Computed values

RPBE predicts that Sn4RhSr(010) surface (Cmcm) has a vacuum work function of 3.96 eV.
DFT (r2SCAN) predicts that Ni2As(21-31) surface (P-62m) (nonmagnetic calculation) has a surface energy of 1.02 J m⁻².
DFT (r2SCAN) gives NiW2B2(112) surface (Immm) (nonmagnetic calculation) a surface energy of 3.16 J m⁻².
DFT (r2SCAN) gives Al2Nb3TiC2 (P3m1) a cell volume per atom of 14.3 Å^3/atom.